{"compound": "cuprite red copper oxide", "system": "V_O (q = 0), neutral", "method": "RPA+ on HSE06's orbitals", "remark": "this method missed its lab check", "formation energy (against half a free O2 molecule) [eV]": 2.51}
{"compound": "rock-salt magnesium monoxide", "system": "one cation vacancy plus one anion vacancy", "method": "HSE06", "remark": "not checked against measurements", "formation energy (far apart and fully charged) [eV]": 6.71}